Calculated properties

(011)-oriented Ge1 Ir1 surface [Pnma, No. 62]; r2SCAN meta-GGA; work function 4.74 eV
(112)-oriented As2 Ba1 Pt2 surface [I4/mmm, No. 139]; r2SCAN meta-GGA; work function 3.58 eV
(101)-oriented Au1 Y3 surface [Pnma, No. 62]; r2SCAN meta-GGA; work function 3.05 eV
(0001)-oriented I1 Nd1 Os1 surface [P-3m1, No. 164]; r2SCAN+rVV10; work function 4.55 eV
(111)-oriented B1 Co3 Sn1 surface [Pm-3m, No. 221]; r2SCAN meta-GGA; work function 4.70 eV
IrAu8 [I4/mmm], (100) surface; r2SCAN meta-GGA; work function 5.05 eV
(103)-oriented Ge2 Rh2 Tb1 surface [I4/mmm, No. 139]; r2SCAN meta-GGA; work function 4.34 eV
(20-3)-oriented Al2 Ga2 Mn3 surface [C2/m, No. 12]; r2SCAN meta-GGA; work function 4.41 eV
(203)-oriented Hf2 Mg1 N3 surface [Pnma, No. 62]; r2SCAN meta-GGA; work function 2.06 eV
(301)-oriented As2 Mg1 Ni4 surface [P4₂/mnm, No. 136], no spin; r2SCAN meta-GGA; work function 4.20 eV
(103)-oriented B2 Mn2 Sc1 surface [I4/mmm, No. 139]; r2SCAN meta-GGA; work function 3.54 eV
Ti2In [P-3m1], (10-12) surface; r2SCAN meta-GGA; work function 4.18 eV
(20-1)-oriented C2 Mo1 Ti2 surface [C2/m, No. 12]; r2SCAN meta-GGA; work function 3.96 eV
(10-10)-oriented Hf5 Sb3 Zn1 surface [P6₃/mcm, No. 193]; r2SCAN meta-GGA; work function 4.20 eV
Sr2TiRuO6 [P4/mmm], (110) surface; r2SCAN meta-GGA; work function 4.58 eV
(100)-oriented Cu1 Y3 surface [Pnma, No. 62]; r2SCAN meta-GGA; work function 3.11 eV